Calculated properties

crystal & space group & system & functional & remark & result \\
\hline
the gas-phase dissociative electron attachment e⁻ + CoOI2 → CoI2⁻ + O & - & - & ωB97M-V//ωB97X-D3(BJ) & not checked against measurements; unsure, as CCSD(T) disagrees; a ground state's spin is unsure & thermochemical threshold E$_{th}$(0 K) -1.30 eV \\
cubic AlPt & P2$_{1}$3, no. 198 & freestanding 0.73-nm-thick (100)-oriented thin film, 6 atomic layers, both faces Al/Pt-terminated and cut 0.92 Å above the next Al/Pt layer, 300 K, current along the less conductive in-plane <100> axis & r2SCAN & not checked against measurements & G$_{ball}$/W (ΔE$_{F}$ = -0.2 eV) 4.14 G₀/nm; G$_{ball}$/W (ΔE$_{F}$ = -0.1 eV) 4.21 G₀/nm; G$_{ball}$/W (ΔE$_{F}$ = +0.1 eV) 4.57 G₀/nm; G$_{ball}$/W (ΔE$_{F}$ = +0.2 eV) 4.95 G₀/nm \\
gas-phase dissociative ionization e⁻ + HfCp(NMe2) → Hf(NMe2)⁺ + Cp + 2 e⁻ & - & - & ωB97M-V//ωB97X-D3(BJ) & not checked against measurements; spin-contaminated & thermochemical threshold E$_{th}$(0 K) 10.08 eV \\
one Se atom on free-standing pristine monolayer h-BN & - & - & r²SCAN+rVV10 & r2SCAN+rVV10 missed the one such barrier measured; bonds of the sheet break open; the atom probably desorbs more easily than it passes & permeation barrier across the sheet relative to the landing site 7.81 eV \\
pristine ruthenium (0001) substrate & - & surface Ru atom (bonded to 9 Ru, and to Br of the adsorbate; level with the adsorbate-free surface's top heavy atom) beside intact adsorbed HBr, coverage 0.99 per nm² & PBEsol ΔSCF on r²SCAN+rVV10 geometries & at best metastable, as a reacted form is lower & ruthenium 3d5/2 electron binding energy below the Fermi level after calibration against a single experimental peak 279.75 eV; Ru 3d5/2 binding energy shift relative to the substrate peak -0.25 eV \\
In-Ga-Zn oxide (amorphous, 2:1:1 metal atomic ratio) & - & In atom (bonded to 5 O; 2.67 Å from the defect) at an O vacancy holding one H (charge +1; as H on metal; the missing O was bonded to 3 In and 1 Zn; nearest metals In at 1.9 Å, In at 2.5 Å, Zn at 2.6 Å, In at 2.7 Å and In at 3.3 Å) & LAK on r²SCAN geometries & such values missed their lab check, which had only other elements; a learned potential made the glass; includes a lasting rearrangement of the glass & C_Q(¹¹⁵In) 250 MHz \\
In-Ga-Zn oxide (amorphous, 5:1:6 metal atomic ratio) & - & In atom (neighbours O at 2.08, 2.12, 2.13, 2.15, 2.26 and 2.46 Å; nearest metal Zn at 3.02 Å), defect-free, quenched sample 4 & r²SCAN ΔSCF & not checked against measurements; a learned potential made the glass & E$_{B}$(In 3d) − ⟨E$_{B}$(In 3d, defect-free film)⟩ -0.26 eV \\
monoclinic ZrO$_{2}$ & P2$_{1}$/c, no. 14 & (V$_{\mathrm{O}}$ + V$_{\mathrm{O}}$) complex, charge -1, spin 1/2, on the O site with 4 Zr at a mean 2.21 Å and the O site with 4 Zr at a mean 2.21 Å, about Ci symmetry, nucleus: Zr with 6 O at 2.05 to 2.26 Å, 3.46 Å from the atom with the most spin, mean of 2 alike & DD-PBE0 on HSE06 geometries & - & ∫(ρ↑ − ρ↓) dV over the atom's Voronoi cell 0.022 electrons \\